## Ga₄Al₂PSb₃As₂ [P1]
WC results
remark: doubtful: it includes the strain energy of another functional's geometry
energy relative to the composition-weighted average of Ga₄Al₂PAs₅ and Ga₄Al₂PSb₅ in their R3 forms: 15.27 meV per atom